Simulation summary

Crystal & System & Theory & Remark & Result \\
\hline
bare W(110) & reaction WF6 → WF5* + F* at a full inhibitor layer of aniline (bound by aniline → C6H6N* + ½ H2; 2.7 per nm²), 1.48 nm² cell, gas at 10 Pa & transition-state theory on rev-vdW-DF2//r2SCAN+rVV10 & not checked against measurements; from a constrained structure, not a true saddle; the adsorbed precursor is ionized, so this holds only at about one per cell; the inhibitors move aside, over an unknown barrier; the product can fall back, so it assumes a further step that takes 1 s; the top may be a constrained point on the way into the layer; with estimated vibrations & log10 of the net rate per site in s⁻¹, ignoring competing reactions (250 °C) -6.8; log10 of the net rate per site in s⁻¹, ignoring competing reactions (400 °C) -8.2; log10 of the net rate per site in s⁻¹, ignoring competing reactions (550 °C) -9.0 \\
OH-covered m-HfO$_2$($\bar{1}$11) (terminal hydroxyls: 2.3 nm⁻², bridging hydroxyls: 2.3 nm⁻²) & reaction Ru(tmm)(CO)3 → RuC7H6O3* (in which the surface's O-H bond parts; Ru(tmm)(CO)3 = tricarbonyl(trimethylenemethane)ruthenium) at a full inhibitor layer of (dimethylamino)trimethylsilane (bound by SiMe3(NMe2) + H* → SiC3H9* + C2H7N; 3.1 per nm²), less one molecule per cell,, A = 1.31 nm², P = 10 Pa & transition-state theory on optB88-vdW//r2SCAN+rVV10 & not checked against measurements; the reference layer relaxed to a lower form; with estimated vibrations & Arrhenius activation energy of the reaction from the adsorbed state (250 °C) 0.99 eV; log10 of the rate constant of the reaction from the adsorbed state in s⁻¹ (250 °C) 3.5; log10 of the reverse rate constant in s⁻¹ (250 °C) 6.9; log10 of the forward rate per site in s⁻¹, ignoring the reverse reaction (250 °C) -5.5 \\
bare (111) face of copper & reaction [C2H2N3]* + Ru(tmm)(CO)3 → [C2H2N3]Ru(tmm)(CO)2* + CO (Ru(tmm)(CO)3 = tricarbonyl(trimethylenemethane)ruthenium) at a full inhibitor layer of 1,2,4-triazole (bound by triazole → C2H2N3* + ½ H2; 5.4 per nm²), lateral cell area: 1.48 nm² & r2SCAN+rVV10 & not checked against measurements & reaction energy (from the separated reactants to the adsorbed products) 0.23 eV; reaction energy (from the separated reactants to the separated products) 0.53 eV \\
bare (111) face of iridium & reaction Ru(EtCp)2 → Ru(EtCp)* + EtCp* (Ru(EtCp)2 = bis(ethylcyclopentadienyl)ruthenium) at a full inhibitor layer of (dimethylamino)trimethylsilane (bound by SiMe3(NMe2) → SiC5H14N* + ½ H2; 1.9 per nm²), lateral cell area: 1.59 nm² & rev-vdW-DF2//r2SCAN+rVV10 & not checked against measurements; a higher saddle may lie on the way; the inhibitors move aside, over an unknown barrier; the top may be a constrained point on the way into the layer & transition-state energy (relative to the separated reactants) 1.95 eV; shift of the transition-state energy by the inhibitor (inhibited less uninhibited surface, each at its best site) 3.86 eV \\
β-Si3N4(0001) with 6.0 OH and 6.0 NH per nm², carrying the product of Mo(cht)(CO)3 → Mo(cht)(CO)2* + CO & reaction Mo(cht)(CO)2* + H2 → Mo(cht)(CO)(H2)* + CO, lateral cell area: 1.50 nm² & optB88-vdW//r2SCAN+rVV10 & not checked against measurements; the precursor's own reaction is doubtful; the slab has a lower form & reaction energy (from the separated reactants to the adsorbed products) 1.40 eV; reaction energy (from the separated reactants to the separated products) 1.50 eV; desorption energy of the gaseous product 0.10 eV \\
bare (111) face of rhodium & bis(ethylcyclopentadienyl)ruthenium adsorbed on a full inhibitor layer of (dimethylamino)trimethylsilane (bound by SiMe3(NMe2) → SiC5H14N* + ½ H2; 2.0 per nm²), A = 0.99 nm², P = 10 Pa & transition-state theory on r2SCAN+rVV10 & not checked against measurements; crowded by its periodic images; r2SCAN+rVV10's magnetism here may be an artefact; with estimated vibrations & log10 of the equilibrium fractional coverage by the intact molecule, ignoring reactions (250 °C) -4.6 \\
Si0.5Ge0.5(100), with OH on each dimer's Si and H on its Ge, on alternate sides of the row & reaction Ge-H* + MoOCl4 → Ge-Cl* + MoHOCl3, 1.22 nm² cell & r2SCAN+rVV10 & one random arrangement of the alloy & length of the new Ge-Cl bond in the product 2.26 Å \\
bare (0001) face of ruthenium & reaction [C7H5O2]* + Ru(tmm)(CO)3 → [C7H5O2]Ru(tmm)(CO)2* + CO (Ru(tmm)(CO)3 = tricarbonyl(trimethylenemethane)ruthenium) at a full inhibitor layer of benzoic acid (bound by PhCOOH → C7H5O2* + ½ H2; 1.9 per nm²), lateral cell area: 1.57 nm² & r2SCAN+rVV10 & an unconfirmed saddle & reacting Ru-O distance at the transition state 3.04 Å; reacting Ru-C distance at the transition state 2.94 Å \\